With HSE06, we obtain for the (010) surface of VGaO3 in Cmcm (6.0 Å film) (remark: not the ground state) a mean distance to the nearest neighbour of 1.837 Å, a distance between the film's outermost nuclei of 4.235 Å and a shortest distance between two atoms of 1.796 Å. Calculations on the (010) surface of Zr2Ti3Si4 in P21/c (6.8 Å film) with r²SCAN yield a mean distance to the nearest neighbour of 2.543 Å, a distance between the film's outermost nuclei of 5.633 Å and a shortest distance between two atoms of 2.417 Å. Calculations on the (110) surface of tetragonal NiAu2 in I4/mmm (10.0 Å film) with PBEsol yield a mean distance to the nearest neighbour of 2.584 Å, a distance between the film's outermost nuclei of 8.103 Å and a shortest distance between two atoms of 2.539 Å. With r²SCAN, we obtain for the (110) surface of Sc2RuIn in P4/mmm (9.2 Å film) a mean distance to the nearest neighbour of 2.797 Å, a distance between the film's outermost nuclei of 7.123 Å and a shortest distance between two atoms of 2.620 Å. With r²SCAN, we obtain for the (110) surface of tetragonal MnBiO4 in I41/amd (10.2 Å film) a mean distance to the nearest neighbour of 1.791 Å, a distance between the film's outermost nuclei of 9.423 Å and a shortest distance between two atoms of 1.629 Å. With r²SCAN, we obtain for the (010) surface of monoclinic ScGaN2 in C2/m (7.7 Å film) (remark: doubtful: the cell's symmetry or starting geometry may have kept it from a lower structure) a mean distance to the nearest neighbour of 2.059 Å, a distance between the film's outermost nuclei of 6.117 Å and a shortest distance between two atoms of 1.979 Å. With r²SCAN, we obtain for the (11-20) surface of hexagonal ScAuIn in P63/mmc (9.5 Å film) a mean distance to the nearest neighbour of 2.828 Å, a distance between the film's outermost nuclei of 7.664 Å and a shortest distance between two atoms of 2.721 Å. With PBEsol, we obtain for a (0001) surface slab of Ag3Ga2 (about 11 Å thick, with In for the outermost Ga) a mean distance to the nearest neighbour of 2.678 Å, a height between the outermost atoms of 9.553 Å and a distance from a replaced site to the nearest atom of the rest of the film of 2.735 Å. Calculations on the (010) surface of orthorhombic strontium zirconium selenide in Pnma (3.9 Å film) with HSE06 yield a mean distance to the nearest neighbour of 2.617 Å, a distance between the film's outermost nuclei of 3.253 Å and a shortest distance between two atoms of 2.480 Å. With PBEsol, we obtain for the (100) surface of monoclinic Pd2Au3Sn2 in C2/m (9.2 Å film) a mean distance to the nearest neighbour of 2.706 Å, a distance between the film's outermost nuclei of 7.363 Å and a shortest distance between two atoms of 2.653 Å. With HSE06, we obtain for the (010) surface of wolframite-type ScNbO4 in P2/c (11.3 Å film) a mean distance to the nearest neighbour of 1.912 Å, a distance between the film's outermost nuclei of 10.05 Å and a shortest distance between two atoms of 1.839 Å. With HSE06, we obtain for the (010) surface of monoclinic Pb5SSe3Te in Cm (4.3 Å film) a mean distance to the nearest neighbour of 2.807 Å, a distance between the film's outermost nuclei of 2.490 Å and a shortest distance between two atoms of 2.709 Å.